Compound & Space group & Case & Functional & Root-mean-square displacement of Ge along one axis at 298 K by r2SCAN with dispersion forces [Å] \\
\hline
Ag$_{2}$CdGeS$_{4}$ & I-4 & element: Ge & r2SCAN+rVV10, harmonic & 0.1074 \\